Calculated properties

[PBEsol on HSE06 geometries] MgO (space group Fm-3m), P on O's site, charge +1, spin 1, about D3d symmetry, nucleus: O with 6 Mg at 2.09 to 2.12 Å, 3.04 Å from the atom with the most spin, mean of 6 alike: Fermi contact hyperfine coupling a_iso of ¹⁷O = -1.02 MHz, ¹⁷O anisotropic hfi parameter (A∥ − a)/2 = -1.83 MHz, ¹⁷O quadrupole coupling constant = -0.71 MHz, local spin population from Voronoi analysis = 0.020 electrons
[PBEsol on HSE06 geometries] alpha-quartz SiO₂ (space group P3₂21, No. 154), copper interstitial paired with a carbon substitutional on oxygen, charge 0, spin 1/2, about C1 symmetry, nucleus: O with 2 Si at 1.61 to 1.63 Å, 2.79 Å from the atom with the most spin: Fermi contact hyperfine coupling a_iso of ¹⁷O = -2.59 MHz, ¹⁷O anisotropic hfi parameter (A∥ − a)/2 = -3.58 MHz, ¹⁷O quadrupole coupling constant = -4.90 MHz, local spin population from Voronoi analysis = 0.022 electrons
[r²SCAN on HSE06 geometries] monoclinic HfO2 (space group P21/c), Al on Hf's site next to a vacancy of O, charge 0, spin 1/2, on the O site with 3 Hf at a mean 2.08 Å, about C1 symmetry, nucleus: O with 1 Al at 1.84 Å and 2 Hf at 2.04 to 2.14 Å, 4.02 Å from the atom with the most spin (remark: in a test radical the isotropic part was over 25% off the all-electron value): Fermi contact hyperfine coupling a_iso of ¹⁷O = -12.3 MHz, ¹⁷O anisotropic hfi parameter (A∥ − a)/2 = -1.69 MHz
[DD-PBE0 on HSE06 geometries] wurtzite ZnO (space group P63mc), Pt on Zn's site, charge +1, spin 1/2, about Cs symmetry, nucleus: O with 4 Zn at 1.97 to 1.98 Å, 5.2 Å from the atom with the most spin, mean of 2 alike (remark: rough, as it's sensitive to the k-mesh): Fermi contact hyperfine coupling a_iso of ¹⁷O = -3.97 MHz, ¹⁷O anisotropic hfi parameter (A∥ − a)/2 = -1.17 MHz
[hybrid DFT (HSE06)] InGaZnO₄ (space group P2/m, No. 10), gallium self-interstitial, Ga and Zn ordered in rows, charge +2, spin 1/2, about Cs symmetry, nucleus: O with 1 Ga at 2.00 Å and 3 In at 2.12 to 2.21 Å, 2.12 Å from the atom with the most spin (remark: this charge is never the stable one): Fermi contact hyperfine coupling a_iso of ¹⁷O = -63.4 MHz, ¹⁷O anisotropic hfi parameter (A∥ − a)/2 = -10.2 MHz, ¹⁷O quadrupole coupling constant = -1.78 MHz, ηQ = 0.33, local spin population from Voronoi analysis = 0.065 electrons, atomic s spin population ρs (PAW sphere) = 0.007 electrons
[PBEsol on HSE06 geometries] alpha-Al₂O₃, hydrogen interstitial paired with a nitrogen substitutional on oxygen, charge +1, spin 1/2, about C1 symmetry, nucleus: O with 4 Al at 1.87 to 1.99 Å, 2.55 Å from the atom with the most spin: Fermi contact hyperfine coupling a_iso of ¹⁷O = -12.3 MHz, ¹⁷O anisotropic hfi parameter (A∥ − a)/2 = -15.0 MHz, ¹⁷O quadrupole coupling constant = 2.52 MHz, local spin population from Voronoi analysis = 0.091 electrons
[hybrid DFT (HSE06)] monoclinic ZrO₂, tin substitutional on zirconium, charge +1, spin 1/2, about C1 symmetry, nucleus: O with 2 Zr at 2.07 to 2.10 Å and 1 Sn at 2.11 Å, 2.71 Å from the atom with the most spin: Fermi contact hyperfine coupling a_iso of ¹⁷O = -4.57 MHz, ¹⁷O anisotropic hfi parameter (A∥ − a)/2 = -6.89 MHz, ¹⁷O quadrupole coupling constant = -1.69 MHz, ηQ = 0.52, local spin population from Voronoi analysis = 0.037 electrons, atomic s spin population ρs (PAW sphere) = 0.001 electrons
[DD-PBE0 on HSE06 geometries] bixbyite In2O3 (space group Ia-3), Ca on In's site, charge +1, spin 1, on the In site with 6 O at a mean 2.18 Å, about Ci symmetry, nucleus: O with 2 In at 2.15 to 2.23 Å and 1 Ca at 2.37 Å, with the most spin, mean of 2 alike (remark: a lower, rearranged state exists): Fermi contact hyperfine coupling a_iso of ¹⁷O = -18.9 MHz, ¹⁷O anisotropic hfi parameter (A∥ − a)/2 = -56.3 MHz, ¹⁷O quadrupole coupling constant = -13.2 MHz, local spin population from Voronoi analysis = 0.747 electrons